[MS0] Sn2CaSe3 (P-3m1): ΔE_f = -0.91 eV/atom
[DFT (r2SCAN)] AlZn2 (P-3m1): ΔE_f = 0.02 eV/atom
[DFT (LDA)] AuPtIrTi (Pmmm): ΔE_f = -0.58 eV/atom
[DFT (r2SCAN)] YLaAl2Si2 (P-3m1): ΔE_f = -0.69 eV/atom
[optB88-vdW] TlZr2 (I4/mmm): ΔE_f = -0.07 eV/atom
[PET-OMat-S (machine-learned potential)] Mo5Ti2Ta (I4/mmm): ΔE_f = -0.10 eV/atom
[DFT (r2SCAN)] GaAuAg2F6 (C2/m): ΔE_f = -1.79 eV/atom
[DFT-PBEsol] Zn5Ca3S5Se3 (P3m1): ΔE_f = -1.10 eV/atom